compound; symmetry; theory; result
VAlGe; P3212; DFT-r2SCAN; bulk modulus 119 GPa
Au2Ag5Cu; Pbam; DFT-r2SCAN; volume 17 Å3/atom
Dy3PbC; Pm-3m; DFT-r2SCAN; enthalpy of formation -0.7 eV atom⁻¹
Ga2AuIrLa; P4/nmm; DFT-r2SCAN; "Ir–Ga nearest-neighbor distance 2.46 Å; Au–Ga nearest-neighbor distance 2.63 Å; La–Ir nearest-neighbor distance 3.29 Å"